DFT results

Within LDA, Al₂YScO₆ (P-3m1, no. 164) is found to have a mean atomic volume of 10.7 Å³ per atom.